DFT results

## the aqueous conversion of [Mg(C2H3O2)(H2O)5]⁺ (octahedral, singlet, ligand bound by 1 carboxyl O) to [Mg(C2H3O2)(H2O)4]⁺ (octahedral, singlet, ligand bound by 2 carboxyl O), balanced by liquid water; ligand, in any protonation state: acetate
PBE0-D3(BJ)/SMD//B3LYP-D4 with no outer waters results
remark: not checked against measurements
standard Gibbs energy change (ΔG°, 25 °C): 7.8 kJ mol⁻¹